Simulation summary

Formula	Symmetry	Case	Functional	Remark	Result
rhombohedral V$_2$Mo$_2$Al$_3$	R$\bar{3}$m	neutral Mo-site vacancy (v$_\text{Mo}$), 28-atom cell, μ$_i$ = μ$_i$(pure element)	r2SCAN meta-GGA	-	formation energy 2.1 eV
In2Ga4As5Sb	Pm	neutral In vacancy (next to 4 As), 24-atom cell, from the pure elements	GAM	doubtful	formation energy 2.4 eV
monoclinic Ca$_2$YLu$_3$O$_8$	Cm	-	MACE-MPA-0 (machine-learned potential)	-	shear modulus (Hill average) 53.65 GPa; Young's modulus (Hill average) 141.1 GPa; highest zone-centre vibration of the computed cell 594.1 cm⁻¹; energy of mixing from CaLu2O4 and CaY2O4 in the Cmcm structure 1.852 meV/atom; Poisson's ratio (Hill average) 0.315; longitudinal speed of sound in a polycrystal 5.279 km/s
hexagonal TaSi$_2$	-	-	SCAN	-	density of states within about 0.4 eV of the Fermi level 0.283 states/eV per atom